Task: estimate the DFT-HSE06 result for Ni4Ca3SrC4 [I-42m].
Answer: formation enthalpy 0.11 eV atom⁻¹

Q: What does DFT-PBEsol give for CuNaS [P6_3/mmc]?
A: The theoretical energy band gap is 0.31 eV.

Task: estimate the MGGAC result for Zr2Hf3S6Se4 [P3m1].
Answer: directionally averaged hole effective mass (harmonic mean) 0.324 m0

Task: estimate the DFT-r2SCAN result for Al4As3Sb [Pmm2] (+1% biaxial strain in the (001) plane).
Answer: distance from Al to its farthest first-shell neighbor 2.650 Å and strain along the (001) plane normal -0.961 %

Task: estimate the DFT-PBEsol result for Mg2IrAl3 [R-3m].
Answer: elastic tensor component C33 246.3 GPa, elastic tensor component C44 73.34 GPa, free-carrier plasma energy averaged over all directions 4.555 eV, in-plane Drude plasma frequency 4.447 eV, Drude ħω_p (c-axis component) 4.763 eV and orientation-averaged ρλ product 16.50 10⁻¹⁶ Ω m²

Q: What does DFT-r2SCAN give for Al2CuZnPt4 [Cmmm]?
A: The Debye temperature derived from elastic moduli is 341.4 K.

Q: What does DFT-HSE06 give for ZnMgSSe [R3m] (-0.8% biaxial strain in the (10-10) plane)?
A: The theoretical energy band gap is 3.06 eV.

Q: What does PET-OMat-S (machine-learned potential) give for ZnAg2SiS4 [I-42m]?
A: The formation enthalpy is -0.48 eV atom⁻¹.

Q: What does Stillinger-Weber (force field) give for Zn4Hg3CdTe8 [P3m1]?
A: The incompressibility is 48 GPa.

Q: What does MACE-MPA-0 (machine-learned potential) give for K3BAsP [Cc]?
A: The S-wave velocity of the polycrystalline material is 1.958 km/s and the Debye temperature derived from elastic moduli is 209.6 K.

Task: estimate the DFT-PBEsol result for Mg2Zn3CdS2Se4 [P1] (-4.5% biaxial strain in the (100) plane).
Answer: E(ε) − E(0) 32.69 meV per atom and ⟨σ_∥⟩ (tension positive) -5.171 GPa

Task: estimate the DFT-PBEsol result for NiTa [P4/mmm].
Answer: orientation-averaged ρλ product 5.716 10⁻¹⁶ Ω m², (ρλ)_ab 5.436 10⁻¹⁶ Ω m², out-of-plane (c-axis) ρλ product 6.374 10⁻¹⁶ Ω m², ν_VRH 0.378, v_L (polycrystal) 4.611 km/s and S-wave velocity of the polycrystalline material 2.041 km/s